DFT-r2SCAN run on LaAu9Zn3 (P-1) finished: DOS within ~0.4 eV of EF = 0.324 states/eV per atom
GFN1-xTB (tight binding) run on Nb6SnS8 (P-3) finished: DOS within ~0.4 eV of EF = 0.950 states/eV per atom